Computed values

1. CeNi2Al5 (Immm): r2SCAN meta-GGA ΔHf -0.62 eV per atom
2. Co4FeGa3 (R-3m): r2SCAN meta-GGA ΔHf -0.20 eV per atom